Computed values

formula & case & theory & remark & nearest-neighbor distance from the molecule's N to surface Al [angstrom] & nearest-neighbor distance from the molecule's Zr to surface O [angstrom] & largest relative Zr–N bond length change (elongation) in the adsorbed molecule [%] & net Bader charge on the adsorbed molecule [e] \\
\hline
amorphous Al2O3 with 7.2 OH per nm² & tetrakis(dimethylamido)zirconium adsorbed, 1.11 nm² cell & r²SCAN+rVV10 & crowded by its periodic images; includes a surface proton's move; one patch of a glass that a learned potential made; the slab has a lower form & 1.92 & 2.38 & 18 & -0.01 \\